First-principles data

## TiMoSe2Te2 (P3m1, trigonal)
DFT-LDA results
remark: doubtful: the average over energy may be far from the value at the Fermi level itself, and can even change the other way
density of states within about 0.2 eV of the Fermi level: 0.374 states/eV per atom

## Ru5Pt4Mn (P4/mmm), on the lattice of Fe5Pt4Mn
GGA-PBEsol results
density of states within about 0.2 eV of the Fermi level: 1.228 states/eV per atom

## HfZrW2Si4 (Pmmm, orthorhombic)
HSE06 hybrid DFT results
density of states within about 0.2 eV of the Fermi level: 0.426 states/eV per atom

## TiMnIrPd (P42/mmc, tetragonal)
MS1 results
density of states within about 0.2 eV of the Fermi level: 0.490 states/eV per atom
spin polarisation near the Fermi level: -59.31 %
largest spin moment on one atom: 3.780 μB

## Rh2Mg3 (P-3m1, trigonal)
LAK results
density of states within about 0.2 eV of the Fermi level: 0.349 states/eV per atom

## Cu2TeSe6 (P-31m, trigonal)
HSE06 hybrid DFT results
remark: doubtful
density of states within about 0.2 eV of the Fermi level: 0.517 states/eV per atom

## Cr3Ge (Fm-3m, cubic), -0.5% biaxial strain in the (111) plane
DFT-LDA results
density of states within about 0.2 eV of the Fermi level: 1.028 states/eV per atom
mean Fermi velocity: 2.817 10⁵ m/s
largest spin moment on one atom: 0.000 μB
spin polarisation near the Fermi level: -54.71 %

## MgCo2BiO6 (R3, rhombohedral)
r2SCAN meta-GGA results
density of states within about 0.2 eV of the Fermi level: 0.383 states/eV per atom

## Ca2Co2Cu (Immm, orthorhombic)
GGA-PBEsol results
density of states within about 0.2 eV of the Fermi level: 0.925 states/eV per atom
spin polarisation near the Fermi level: -45.04 %
shear modulus (Hill average): 37.28 GPa
Young's modulus (Hill average): 94.93 GPa
largest spin moment on one atom: 1.021 μB
Poisson's ratio (Hill average): 0.273

## La4Ag2CdGa (R-3m, rhombohedral), on the lattice of La4Ag2InGa
GGA-PBEsol results
density of states within about 0.2 eV of the Fermi level: 1.186 states/eV per atom

## CaMg2Ir (Cmcm, orthorhombic)
SCAN+rVV10 results
density of states within about 0.2 eV of the Fermi level: 0.391 states/eV per atom

## Cu3S2Se (R3m, rhombohedral)
DFT-LDA results
density of states within about 0.2 eV of the Fermi level: 0.718 states/eV per atom

## ordered Zr0.5Ti0.5N (C2/m, monoclinic), -4.5% uniaxial strain along [100]
WC results
density of states within about 0.2 eV of the Fermi level: 0.380 states/eV per atom

## Sn2GeSiN4 (I-42m, tetragonal)
SCAN results
density of states within about 0.2 eV of the Fermi level: 0.321 states/eV per atom

## FePd3Ni4 (Immm, orthorhombic)
MS-B86bl results
density of states within about 0.2 eV of the Fermi level: 0.936 states/eV per atom
spin polarisation near the Fermi level: -76.58 %
largest spin moment on one atom: 3.322 μB

## IrCo8 (I4/mmm, tetragonal), at 16 GPa
DFT-LDA results
density of states within about 0.2 eV of the Fermi level: 1.754 states/eV per atom
spin polarisation near the Fermi level: 3.18 %
largest spin moment on one atom: 1.237 μB